GGA-PBEsol predicts that WMo2C2O2 (space group R-3m, No. 166) has a magnetic moment of 0.00 μB per atom.